{"compound": "Nd-doped tetragonal (P42/nmc) HfO2 with Nd on 6.25% of cation sites and compensating vacancies on 1.56% of O sites", "system": "clamped to the polar phase's (111) plane at -2% biaxial strain, in its own lowest orientation, one quasi-random Hf30Nd2O63 cell", "method": "r²SCAN+rVV10", "remark": "the tetragonal cell is distorted, and is tetragonal only on average", "Born effective charge Z* of Nd (average) [e]": 4.12, "Born effective charge Z* of Hf (average) [e]": 5.22, "Born effective charge Z* of O (average) [e]": -2.62}